DFT results

With DFT (r2SCAN), we obtain for Au4BiGe3La2 (P-4m2) a density of states at the Fermi energy including spin-orbit interaction of 0.36 per eV per atom.